First-principles data

At the r2SCAN+rVV10 level, the reaction Si(nPr)Cl3 → SiC3H7Cl2* + Cl* (Si(nPr)Cl3 = trichloro(propyl)silane) on a-Al2O3 (7.2 OH/nm²) (1.11 nm² cell) (remark: this method missed its lab check on barriers; one patch of a glass that a learned potential made; the slab has a lower form) shows a TS energy relative to separated reactants of -0.40 eV. According to ωB97M-V//r2SCAN+rVV10, the reaction Ru(tmm)(CO)3 → Ru(tmm)(CO)2* + CO (Ru(tmm)(CO)3 = tricarbonyl(trimethylenemethane)ruthenium) at a full inhibitor layer of HCOOH (bound by HCOOH + OH* → CHO2* + H2O; 4.1 per nm²) on a-SiO2 (4.1 OH/nm²) (1.45 nm² cell) (remark: not checked against measurements; an unconfirmed saddle; one patch of a glass that a learned potential made; the slab has a lower form) has a TS energy relative to separated reactants of 1.05 eV, an activation barrier from the adsorbed state of 1.62 eV and a shift of the transition-state energy by the inhibitor, inhibited less uninhibited surface, each at its best site of 0.21 eV. According to HSE06-D3(BJ)//r2SCAN+rVV10, the etch step (*N)SiF3 + HF(g) + HF(g) → *NH + HF(g) + SiF4(g) (HF breaking the last Si-N back bond, with a second HF as the proton's relay; once the site has reacted with 2 HF) on Si3N4 (amorphous, surface F: 4.3 nm⁻², surface NH: 4.3 nm⁻²) (at the Si that starts bonded to F at 1.57, F at 1.57, F at 1.58 and N at 1.68 Å, whose 1.68 Å bond breaks, 1.16 nm² cell) (remark: r2SCAN+rVV10 missed its lab check on barriers; a higher saddle may lie on the way; its edge-sharing tetrahedra may be unusually reactive; one patch of a glass that a learned potential made; one site of one small amorphous model; the reference surface relaxed to a lower form; the surface is metastable, as it has a lower form) has a barrier height relative to the separated reactants of 0.20 eV and a reverse activation energy relative to the adsorbed products of 1.16 eV. According to r2SCAN+rVV10, the reaction O-H* + Mo(NMe2)4 → O-Mo(NMe2)3* + HNMe2 (Mo(NMe2)4 = tetrakis(dimethylamido)molybdenum) on a-TiO2 (4.1 OH/nm²) (1.46 nm² cell) (remark: this method missed its lab check on barriers; a lower path may exist; one patch of a glass that a learned potential made) has a TS energy relative to separated reactants of -1.84 eV. According to r2SCAN+rVV10, the reaction APTES → Si(OEt)2(C3H8N)* + OEt* (APTES = (3-aminopropyl)triethoxysilane) on clean W(110) (1.13 nm² cell) (remark: this method missed its lab check on barriers) has a TS energy relative to separated reactants of -2.99 eV and a largest on-path barrier, referenced to a local minimum along the path of 0.23 eV. According to r2SCAN+rVV10, the reaction HfCl4 → HfCl3* + Cl* at a full inhibitor layer of pivalic acid (bound by tBuCOOH → C5H9O2* + ½ H2; 3.8 per nm²), less one molecule per cell, on clean Ru(0001) (1.57 nm² cell) (remark: not checked against measurements; the inhibitors move aside, over an unknown barrier; the top may be a constrained point on the way into the layer) has a TS energy relative to separated reactants of -0.06 eV and a shift of the transition-state energy by the inhibitor, inhibited less uninhibited surface, each at its best site of 2.76 eV. At the r2SCAN on r2SCAN+rVV10 geometries level, the reaction Si-CH3 + HF → Si-F + CH4 of one molecule with one Si-CH3 bond in carbon-doped oxide (SiCOH) with one CH3 per Si (amorphous Si22C22O33H66 model) (at one 1.85 Å bond picked for a low product, with the attacked Si bonded to 3 O and 1 C, and the leaving C to 3 H and 1 Si at angles of 110°, 110° and 113° to the bond) (remark: barely checked against measurements; the glass is a bond-switching model; probably about 0.2 eV too low, to judge by coupled cluster on molecules) shows a barrier height ΔE‡ relative to the infinitely separated molecule and glass of 1.64 eV and a ΔE‡ relative to the molecule's lowest minimum beside the bond of 1.86 eV. According to PBE0-D3(BJ) on r2SCAN+rVV10 geometries, the reaction Si-N + H2O → Si-OH + H-N of one molecule with one Si-N bond in amorphous silicon nitride with 20 at.% incorporated H (SiN:H, simulated as Si44N62H26) (at one 1.74 Å bond picked for a low transition state, with the attacked Si bonded to 4 N, and the leaving N to 1 H and 2 Si at angles of 115° and 124° to the bond) (remark: barely checked against measurements; the glass is a bond-switching model; probably about 0.2 eV too low, to judge by coupled cluster on molecules; the attacked bond doesn't fully break) has a barrier height ΔE‡ relative to the infinitely separated molecule and glass of 0.11 eV. At the rev-vdW-DF2 on r2SCAN+rVV10 geometries level, the reaction B-N + H2O → B-OH + H-N of one molecule with one B-N bond in Si28B24N54C8H10 model of amorphous SiBCN with 8 at.% hydrogen (mean over 3 typical bonds) (remark: barely checked against measurements; the glass is a bond-switching model; this glass's gap and easiest reactions may be those of defects; probably about 0.2 eV too low, to judge by coupled cluster on molecules; many such bonds gave no path; at some sites the attacked bond doesn't fully break) shows a barrier height ΔE‡ relative to the infinitely separated molecule and glass of 0.96 eV and a ΔE‡ relative to the molecule's lowest minimum beside the bond of 1.57 eV. At the r2SCAN+rVV10 level, the reaction SiH2Cl2 → SiH2Cl* + Cl* on clean p(2×2)-reconstructed Si0.5Ge0.5(100) surface with asymmetric dimers (1.22 nm² cell) (remark: this method missed its lab check on barriers; a lower path may exist; one random arrangement of the alloy) shows a TS energy relative to separated reactants of -0.29 eV. According to HSE06-D3(BJ)//r2SCAN+rVV10, the reaction O-[C3H9Si]* + Hf(NEtMe)4 → O-Hf(NEtMe)3* + [C3H9Si]NEtMe (Hf(NEtMe)4 = tetrakis(ethylmethylamido)hafnium) at a full inhibitor layer of (dimethylamino)trimethylsilane (bound by SiMe3(NMe2) + H* → SiC3H9* + C2H7N; 2.5 per nm²), less one molecule per cell, on a-HfO2 (6.7 OH/nm²) (1.19 nm² cell) (remark: not checked against measurements; one patch of a glass that a learned potential made; other bonds change too) has a TS energy relative to separated reactants of 0.10 eV, a reaction energy from the separated reactants to the adsorbed products of -1.51 eV and a ΔE_rxn (separated reactants → separated products) of -0.83 eV. According to rev-vdW-DF2 on r2SCAN+rVV10 geometries, the reaction Si-O + HF → Si-F + H-O of one molecule with one Si-O bond in OSG (SiCOH) with one methyl group per three Si atoms (modeled as Si30C10O55H30) (mean over 3 typical bonds) (remark: barely checked against measurements; the glass is a bond-switching model; probably about 0.2 eV too low, to judge by coupled cluster on molecules; at some sites a higher saddle may lie on the way) has a barrier height ΔE‡ relative to the infinitely separated molecule and glass of 0.98 eV and a ΔE‡ relative to the molecule's lowest minimum beside the bond of 1.38 eV. According to optB88-vdW//r2SCAN+rVV10, the reaction [C4H9S]* + MoCl5 → Cl* + [C4H9S]MoCl4* at a full inhibitor layer of butanethiol (bound by BuSH → C4H9S* + ½ H2; 5.9 per nm²), less one molecule per cell, on clean Mo(110) (1.54 nm² cell) (remark: not checked against measurements; the top may be a constrained point on the way into the layer) has a TS energy relative to separated reactants of -1.39 eV. At the optB88-vdW//r2SCAN+rVV10 level, the reaction Ru(EtCp)2 → C14H17Ru* + H* (by C-H scission; Ru(EtCp)2 = bis(ethylcyclopentadienyl)ruthenium) at a full inhibitor layer of HCOOH (bound by HCOOH → CHO2* + ½ H2; 6.7 per nm²) on bare Cu(111) (1.48 nm² cell) (remark: not checked against measurements; an unconfirmed saddle; the inhibitors move aside, over an unknown barrier) shows a TS energy relative to separated reactants of 1.69 eV, an activation barrier from the adsorbed state of 2.84 eV and a shift of the transition-state energy by the inhibitor, inhibited less uninhibited surface, each at its best site of 1.52 eV. At the optB88-vdW//r2SCAN+rVV10 level, the reaction Hf(NMe2)4 → C8H23HfN4* + H* (by C-H scission, on the surface's metal atoms; Hf(NMe2)4 = tetrakis(dimethylamido)hafnium) at a full inhibitor layer of 3-hexyne (bound by hexyne → C6H9* + ½ H2; 2.8 per nm²) on clean TiN (100) facet (1.78 nm² cell) (remark: not checked against measurements; from a constrained structure, not a true saddle) shows a TS energy relative to separated reactants of 0.67 eV and a shift of the transition-state energy by the inhibitor, inhibited less uninhibited surface, each at its best site of 2.45 eV. At the r2SCAN+rVV10 level, the reaction Ru(tmm)(CO)3 → Ru(tmm)(CO)2* + CO (Ru(tmm)(CO)3 = tricarbonyl(trimethylenemethane)ruthenium) at a full inhibitor layer of aniline (bound by aniline + OH* → C6H6N* + H2O; 2.3 per nm²) on hydroxylated m-ZrO2(-111) with 4.5 bridging OH/nm² (1.33 nm² cell) (remark: not checked against measurements) shows a TS energy relative to separated reactants of 1.29 eV, an activation barrier from the adsorbed state of 2.16 eV, a shift of the transition-state energy by the inhibitor, inhibited less uninhibited surface, each at its best site of 0.59 eV and a reaction energy from the separated reactants to the adsorbed products of 0.87 eV.